Simulation summary

formula	space group	method	average volume per atom [Å³/atom]
Cu2MgO4	Cmcm	DFT (r2SCAN)	9.1
AcCuPu2N4	Cmcm	DFT (r2SCAN)	15.0